DFT results

| compound | symmetry | case | functional | remark | separation of the silicon–oxygen neighbours most extended by the load at 36.9% applied tensile strain [Å] |
|---|---|---|---|---|---|
| SiO2 (silica) | P3121, trigonal | α-quartz phase, tensile loading in the [2-1-10] direction, remaining stresses relaxed to zero | r2SCAN meta-GGA | past the peak, where the crystal may have given way; past the first instability in r2SCAN | 2.166 |